Al4Nb7TiC4 (space group P3m1)
functional: WC+SOC
electronic DOS in a window of about ±0.4 eV centered on the Fermi energy: 0.380 states/eV per atom

Cd2Mg2S3Se (space group P3m1), Hg substituting for Cd (next to 1 S and 3 Se), 1 in 8
functional: HSE06
calculated maximum bandgap in the neighbourhood of the Fermi energy: 2.142 eV
calculated E_gap (HOMO-LUMO): 2.142 eV

ordered Mg0.25Zn0.75Rh (space group R-3m)
functional: LDA
electronic DOS in a window of about ±0.2 eV centered on the Fermi energy: 0.759 states/eV per atom

InRu2Ta (space group P4/mmm)
functional: HSE06
calculated energy band gap: 0.00 eV

ordered In0.625Ga0.375Te (space group I4/mmm), neutral In antisite on the Te site (next to 1 Ga and 5 In), 32-atom cell, from the pure elements
functional: BLYP
remark: doubtful: it includes the strain energy of another functional's geometry
defect formation enthalpy ΔHf: 0.65 eV

CaPt3Al2 (space group P6/mmm), Sc substituting for Ca, 25% Sc
functional: OFR2
remark: doubtful
electronic DOS in a window of about ±0.4 eV centered on the Fermi energy: 0.331 states/eV per atom

Cr8V3Ti (space group P-4m2)
functional: MACE-MPA-0 (machine-learned potential)
atomic volume: 12.8 Å³ per atom

sodium ozonide (space group Imm2), (0 1 0)-oriented surface, 8.1 Å film
functional: r²SCAN
mean nearest-neighbour distance: 1.577 Å
separation of the film's two opposite outermost atomic planes: 7.611 Å
shortest interatomic distance: 1.311 Å

GaB2As2Sb (space group Imm2)
functional: PET-MAD-S 1.6 (machine-learned potential)
Debye temperature (elastic): 441.6 K

platinum(IV) selenide, atomically thin sheet
functional: GGA-PBEsol
EA: 4.32 eV

Ga2IrBa (space group P63/mmc), (10-10)-oriented surface, 11.1 Å film
functional: r2SCAN+D3(BJ)-ATM+SOC
electronic DOS in a window of about ±0.2 eV centered on the Fermi energy: 0.681 states/eV per atom

zinc telluride (space group F-43m), P substituting for Zn, 1 in 16
functional: B1WC
calculated maximum bandgap in the neighbourhood of the Fermi energy: 1.045 eV
net μ_spin per cell: 1 μB
largest on-site spin moment: 0.227 μB
expt.: undoped ZnTe (F-43m): band gap 2.26 eV (bulk)

PtRh4Ta5 (space group P4/mmm), (1 1 0)-oriented surface, 6.0 Å film
functional: LDA
workfunction: 4.42 eV

Zr5Hf2C7 (space group R-3m), neutral C-site vacancy (site 2 of 4), 42-atom cell, from the pure elements
functional: PET-OMat-S (machine-learned potential)
defect formation enthalpy ΔHf: 0.94 eV

CoGe2 (space group C2/m), (100) surface, 14.4 Å film
functional: HISS
calculated energy band gap: 0.00 eV
expt.: bulk CoGe2 (phase not stated): band gap 0 eV (metallic, no gap)

Zn3BeSeTe3 (space group Cm), (0 1 0)-oriented surface, 8.3 Å film
functional: GGA-PBEsol
calculated energy band gap: 2.07 eV

Al2Au8Mg (space group C2/m), (1 0 0)-oriented surface, 13.8 Å film
functional: r²SCAN
remark: doubtful
electronic DOS in a window of about ±0.2 eV centered on the Fermi energy: 0.228 states/eV per atom

ordered Cd0.5Hg0.5Te (space group Pnma), (0 0 1)-oriented surface, 12.1 Å film
functional: HSE06
EA: 3.60 eV

GaAl3BAs5 (space group R3m), Zn substituting for Ga, 1 in 4
functional: r²SCAN
a-axis lattice constant: 3.891 Å
unit-cell edge length c: 48.14 Å
average distance from the impurity site to the 4 nearest atoms: 2.408 Å
atomic volume change ΔΩ/Ω0: -0.191 %

dilithium oxide (space group P42/mnm), (0 0 1)-oriented surface, 4.6 Å film
functional: HISS
EA: 1.57 eV

hexagonal tantalum heminitride (space group P-31m), S substituting for N (site 2 of 2), 1 in 9
functional: MACE-MPA-0 (machine-learned potential)
substitution energy: 2.19 eV

fluorite-type PtSn2 (space group Fm-3m)
functional: LDA
electronic DOS in a window of about ±0.4 eV centered on the Fermi energy: 0.378 states/eV per atom

ordered Mg0.75Cd0.25O (space group Pmn21), Cu substituting for Cd, 1 in 4
functional: r²SCAN
substitution energy: 1.80 eV

CdZn3As4O14 (space group P1)
functional: GGA-PBEsol
directional harmonic mean hole mass ⟨1/mh*⟩⁻¹: 1.698 m₀

AuNiBa2As2 (space group P-6m2), neutral As-site vacancy (next to 3 Ni), 24-atom cell, from the pure elements
functional: r²SCAN
defect formation enthalpy ΔHf: 2.99 eV

SnTiBa2O6 (space group Fm-3m), P substituting for O, 1 in 24
functional: HSE03
net μ_spin per cell: 1 μB
largest on-site spin moment: 0.465 μB

Rh5ZrSi (space group P4/mmm), Fe substituting for Rh (11-fold site), 1 in 20
functional: HSE06
remark: doubtful: it includes the strain energy of another functional's geometry
substitution energy: 0.51 eV

Y8As4PSe3 (space group R-3m), neutral As antisite on the Se site, 32-atom cell, from the pure elements
functional: r²SCAN
defect formation enthalpy ΔHf: 0.51 eV

ReW4S9Te (space group Cm)
functional: LDA
magnetic moment: 0.00 μB per atom

Sn2ZrHf2Se10 (space group P-1), Br substituting for Se (next to 1 Hf and 2 Sn), 1 in 20
functional: r2SCAN+D3(BJ)
calculated E_gap (HOMO-LUMO): 0.000 eV

CdInPSe, (11-20) film, about 8 Å thick (on the ordered crystal's own axes), with Sb for the outermost P
functional: HSE06
EA: 3.53 eV

Zn5SSe2Te2 (space group Cm), (010) surface, 4.1 Å film
functional: PET-OMat-S (machine-learned potential)
surface energy σ: 0.19 J/m²